Calculated properties

Crystal  System  Theory  Remark  d_N-H [angstrom]  d_N-C [angstrom]  N–Hf bond length to the surface [angstrom]  Donated H-bond length (H···F) [angstrom]  Height above the topmost non-hydrogen atom of the adsorbate-free surface [angstrom]
a-HfO₂ (6.7 F/nm²)  N atom (bonded to H and 2 C, and to Hf of the surface; donating an H bond to F) of intact adsorbed HNMe2, surface coverage 0.84 nm⁻²  r2SCAN+rVV10  one small patch, and a learned potential made the glass; the surface is metastable, as it has a lower form; a bond of the surface opens  1.02  1.48  2.36  2.08  -0.4